## tetragonal intermetallic Ca4Ni3Bi8 (space group P-4m2)
r2SCAN+rVV10 results
real part of the dielectric function at 633 nm: -8.8
imaginary permittivity ε″ at 633 nm: 7.9

## ZrMnAl (space group Imma)
DFT-r2SCAN results
zirconium electric field gradient (V_zz): -3.11 ×10²¹ V/m²
asymmetry parameter of the electric field gradient at Zr: 0.71
Zr quadrupolar coupling constant C_Q (absolute value): 13.2 MHz
highest nuclear quadrupole resonance frequency of zirconium: 3.66 MHz
manganese electric field gradient (V_zz): 2.49 ×10²¹ V/m²
asymmetry parameter of the electric field gradient at Mn: 0.78